Computed values

DFT-r2SCAN gives LiCu6Al6 [Immm, #71] a reflectance (450 nm) of 64 %, a reflectance (550 nm) of 60 %, a reflectance (633 nm) of 67 % and a reflectance (650 nm) of 68 %.
DFT-r2SCAN predicts that La4Mg3Ga [P4/mmm, #123] has a reflectance (450 nm) of 56 %, a reflectance (550 nm) of 57 %, a reflectance (633 nm) of 60 % and a reflectance (650 nm) of 61 %.
DFT-r2SCAN gives NiCuZnGa [F-43m] a reflectance (450 nm) of 49 %, a reflectance (550 nm) of 28 %, a reflectance (633 nm) of 48 % and a reflectance (650 nm) of 52 %.
DFT-r2SCAN predicts that CaYB12 [P4/mmm, #123] has a reflectance (450 nm) of 29 %, a reflectance (550 nm) of 20 %, a reflectance (633 nm) of 13 % and a reflectance (650 nm) of 12 %.
DFT-r2SCAN gives Y3ScSi2 [Immm] a reflectance (450 nm) of 43 %, a reflectance (550 nm) of 49 %, a reflectance (633 nm) of 50 % and a reflectance (650 nm) of 50 %.
DFT-r2SCAN predicts that LaIrSi3 [I4mm, #107] has a reflectance (450 nm) of 49 %, a reflectance (550 nm) of 50 %, a reflectance (633 nm) of 55 % and a reflectance (650 nm) of 56 %.
r²SCAN+rVV10 gives Y2InAs [Cmcm, #63] a reflectance (450 nm) of 38 %, a reflectance (550 nm) of 36 %, a reflectance (633 nm) of 42 % and a reflectance (650 nm) of 42 %.
DFT-r2SCAN gives MgGaSn4 [P21/c] a reflectance (450 nm) of 82 %, a reflectance (550 nm) of 82 %, a reflectance (633 nm) of 82 % and a reflectance (650 nm) of 82 %.
DFT-r2SCAN predicts that LaMgAuGe2 [I-4m2, #119] has a reflectance (450 nm) of 50 %, a reflectance (550 nm) of 50 %, a reflectance (633 nm) of 48 % and a reflectance (650 nm) of 48 %.
DFT-r2SCAN gives Pd2PtAu8 [C2/m] a reflectance (450 nm) of 53 %, a reflectance (550 nm) of 57 %, a reflectance (633 nm) of 61 % and a reflectance (650 nm) of 61 %.
DFT-r2SCAN predicts that Sc3AsTe2 [C2/c, #15] has a reflectance (450 nm) of 31 %, a reflectance (550 nm) of 28 %, a reflectance (633 nm) of 24 % and a reflectance (650 nm) of 23 %.
DFT-r2SCAN predicts that Sr2Si [P63/mmc, #194] has a reflectance (450 nm) of 51 %, a reflectance (550 nm) of 47 %, a reflectance (633 nm) of 47 % and a reflectance (650 nm) of 47 %.
DFT-r2SCAN gives La6Mg5Bi [Cmmm, #65] a reflectance (450 nm) of 51 %, a reflectance (550 nm) of 59 %, a reflectance (633 nm) of 61 % and a reflectance (650 nm) of 61 %.
DFT-r2SCAN gives LaPdAg [Pnma, #62] a reflectance (450 nm) of 40 %, a reflectance (550 nm) of 45 %, a reflectance (633 nm) of 47 % and a reflectance (650 nm) of 48 %.
DFT-r2SCAN gives NbRhZn2 [F-43m, #216] a reflectance (450 nm) of 56 %, a reflectance (550 nm) of 61 %, a reflectance (633 nm) of 71 % and a reflectance (650 nm) of 70 %.
DFT-r2SCAN predicts that Sc2AuZn2 [Cm, #8] has a reflectance (450 nm) of 47 %, a reflectance (550 nm) of 52 %, a reflectance (633 nm) of 58 % and a reflectance (650 nm) of 59 %.
r²SCAN+rVV10 predicts that Th5GeSe4 [Immm, #71] has a reflectance (450 nm) of 27 %, a reflectance (550 nm) of 35 %, a reflectance (633 nm) of 56 % and a reflectance (650 nm) of 58 %.
DFT-r2SCAN predicts that Y6C4Te [Cmcm] has a reflectance (450 nm) of 33 %, a reflectance (550 nm) of 34 %, a reflectance (633 nm) of 39 % and a reflectance (650 nm) of 38 %.
DFT-r2SCAN predicts that Y2NiPt [Amm2, #38] has a reflectance (450 nm) of 53 %, a reflectance (550 nm) of 56 %, a reflectance (633 nm) of 55 % and a reflectance (650 nm) of 56 %.
DFT-r2SCAN predicts that Y2ScIn3 [P4/mmm] has a reflectance (450 nm) of 58 %, a reflectance (550 nm) of 57 %, a reflectance (633 nm) of 59 % and a reflectance (650 nm) of 59 %.
DFT-r2SCAN gives Y2NiZn2 [C2/m, #12] a reflectance (450 nm) of 52 %, a reflectance (550 nm) of 57 %, a reflectance (633 nm) of 60 % and a reflectance (650 nm) of 61 %.
DFT-r2SCAN gives Mn4ZnInC2 [P-6m2, #187] a reflectance (450 nm) of 48 %, a reflectance (550 nm) of 51 %, a reflectance (633 nm) of 51 % and a reflectance (650 nm) of 52 %.
DFT-r2SCAN gives Ca2Pd3Sn2 [R3m] a reflectance (450 nm) of 43 %, a reflectance (550 nm) of 47 %, a reflectance (633 nm) of 38 % and a reflectance (650 nm) of 39 %.
DFT-r2SCAN gives La3Ni4Sn2 [C2/m] a reflectance (450 nm) of 48 %, a reflectance (550 nm) of 51 %, a reflectance (633 nm) of 55 % and a reflectance (650 nm) of 55 %.